Calculated properties

LDA+U gives KMgVO₄ in Cmcm a computed minimum direct band gap of 3.659 eV. DFT (PBEsol) predicts that SnGeSi6 in P-42m (+2.4% biaxial strain in the (001) plane, other dimensions held) has a computed Eg of 0.16 eV. DFT (PBEsol) gives Ba₂Zn₂AsSbF₂ in P4mm (remark: without LO-TO splitting) an ω_max(Γ) of 253 cm^-1. DFT (PBEsol) gives CsSiS3 in P-1 (on the lattice of CsSiSe3) (remark: without LO-TO splitting) an ω_max(Γ) of 641 cm^-1. HSE06 hybrid DFT gives Ga₃PAsSb in Cm a computed Eg of 1.18 eV. BEEF-vdW predicts that ordered WSi₀.₇₅Ge₁.₂₅ in Imm2 has a computed Eg of 0.00 eV. MACE-MPA-0 (machine-learned potential) predicts that Mg4Pd3AuAl2 in C2 has a V/N of 18.1 Å3/atom. HSE06 hybrid DFT predicts that ordered Hf₀.₅Zr₀.₅O₂ in Pmn2₁ (uniaxial strain ε = -1.5% along [100]) has a computed Eg of 4.48 eV. DFT-LDA gives AuInSn in F-43m an elastic stiffness coefficient c44 of 16.88 GPa, a polycrystalline Poisson's ratio ν (Hill average) of 0.402, a polycrystalline P-wave velocity of 3.231 km s⁻¹, a transverse wave speed cT in a polycrystalline solid of 1.310 km s⁻¹ and an elastic Debye temperature θD of 154.8 K. DFT (PBEsol) predicts that SrLaN4 in C2 has a bulk elastic modulus of 87 GPa. PBEsol+D3(BJ) predicts that MgCdZnTe₃ in Imm2 has a V/N of 30.5 Å3/atom. LAK predicts that ordered Ga₀.₅Al₀.₅As₀.₅Sb₀.₅ in Pmm2 (under biaxial strain of -1.5% in the (001) plane) has an E_strained − E_unstrained of 3.607 meV/atom and an average in-plane stress (tensile positive) of -1.553 GPa. DFT (PBEsol) gives HfNbMo₃ in R3m a N(E) within ~0.2 eV of EF of 0.666 states/eV per atom, an isotropic shear modulus μ (Hill approximation) of 83.69 GPa, an E_Hill of 222.3 GPa, an elastic stiffness coefficient c11 of 320.3 GPa, an elastic stiffness coefficient c12 of 167.9 GPa and an elastic stiffness coefficient c13 of 171.8 GPa. DFT-LDA predicts that HgGaAlS3Se in P1 (-1% biaxial strain in the (010) plane) has an E_strained − E_unstrained of 1.239 meV/atom and an average in-plane stress (tensile positive) of -0.845 GPa. DFT (PBEsol) predicts that Fr₂CsScF₆ in I4/m has a V/N of 22.0 Å3/atom. PET-OMat-S (machine-learned potential) predicts that Sc₂SiTe in R3̄m (under biaxial strain of +1% in the (101̄0) plane) has a V/N of 23.4 Å3/atom. HSE06 hybrid DFT gives AuPt in Pmmn a V/N of 16.3 Å3/atom. MS1 gives BaSrPdAg in Amm2 (+2% biaxial strain parallel to (001), zero out-of-plane strain) a N(E) within ~0.2 eV of EF of 0.524 states/eV per atom, a Fermi-surface average of vF of 4.778 10⁵ m/s, an E_strained − E_unstrained of 4.878 meV/atom and an average in-plane stress (tensile positive) of 1.259 GPa. r2SCAN meta-GGA gives WRuNi₂ in P4/mmm a lattice parameter a of 3.634 Å, a unit cell dimension c of 3.782 Å, a D_calc of 13.38 g/cm3 and a mean distance to the closest neighbouring atom of 2.569 Å. MACE-MPA-0 (machine-learned potential) gives Mg2HgZnS4 in I-42m an isotropic shear modulus μ (Hill approximation) of 21.00 GPa, an E_Hill of 56.20 GPa, an elastic stiffness coefficient c11 of 73.99 GPa, an elastic stiffness coefficient c12 of 51.27 GPa, an elastic stiffness coefficient c13 of 49.50 GPa and an elastic stiffness coefficient c33 of 72.06 GPa. r2SCAN+D3(BJ) predicts that AgAlO₂ in Pna2₁ (under biaxial strain of -3.6% in the (001) plane) has an orientationally averaged electronic relative permittivity εr,∞ of 3.973 and a polarization-averaged long-wavelength refractive index of 1.993. G0W0+BSE predicts that Rb₂NaScCl₆ in Fm3̄m (at the lattice parameters of Rb₂NaAlCl₆) has a median photon energy of the optical transitions of 11.28 eV. DFT-LDA gives Nb₂VAu₂ in I4/mmm a N(E) within ~0.2 eV of EF of 0.739 states/eV per atom. DFT (PBEsol) predicts that Cd₄Hg₂Se₄TeS in Cm has a frequency of the lowest Γ-point optical mode (negative values denote imaginary frequencies) of 20.17 cm^-1. r2SCAN+rVV10 predicts that Ni₅GeSi in P4/mmm has a N(E) within ~0.2 eV of EF of 0.255 states/eV per atom. DFT (PBEsol) gives Zr₂MoAg in P4/mmm a N(E) within ~0.2 eV of EF of 0.844 states/eV per atom, a Fermi-surface average of vF of 3.802 10⁵ m/s, an isotropic shear modulus μ (Hill approximation) of 34.64 GPa, an E_Hill of 95.64 GPa, an elastic stiffness coefficient c11 of 211.1 GPa and an elastic stiffness coefficient c12 of 113.5 GPa. MACE-MPA-0 (machine-learned potential) predicts that Ti₅MoCo₄ in P4/mmm (under biaxial strain of -1.5% in the (110) plane) has an E_strained − E_unstrained of 4.162 meV/atom and an average in-plane stress (tensile positive) of -3.347 GPa. r2SCAN meta-GGA predicts that CdCu4 in I4/m has a V/N of 13.1 Å3/atom. rVV10 gives IrSnSe4 in C2/m (+1.6% biaxial strain in the (100) plane) a V/N of 24.9 Å3/atom. DFT (PBEsol) gives NaInTe₂ in P3̄m1 a directionally averaged hole effective mass (harmonic mean) of 0.375 m_e, an isotropic shear modulus μ (Hill approximation) of 15.01 GPa, an E_Hill of 38.94 GPa, an elastic stiffness coefficient c11 of 61.57 GPa and an elastic stiffness coefficient c12 of 27.55 GPa. DFT (PBEsol) predicts that CaAl₂C₂ in P3̄m1 (under biaxial strain of -1.2% in the (0001) plane) has a computed Eg of 0.75 eV. r2SCAN meta-GGA gives Sc₆GaN₇ in R3̄ a frequency of the lowest Γ-point optical mode (negative values denote imaginary frequencies) of 127.3 cm^-1, a κl,avg (300 K) of 6.594 W m-1 K-1, a κph(300 K) perpendicular to the c axis of 6.463 W m-1 K-1, a c-axis phonon thermal conductivity κph at T = 300 K of 6.858 W m-1 K-1 and an average κL at 300 K (isotopically pure) of 6.601 W m-1 K-1.